DFT results

compound & space group & method & specific surface energy [J/m^2] \\
\hline
(100)-oriented melilite-type Nd$_2$Be$_2$GeO$_7$ surface & - & r2SCAN & 1.32 \\
(100)-oriented Nb$_3$N surface & Pnma & r2SCAN & 2.43 \\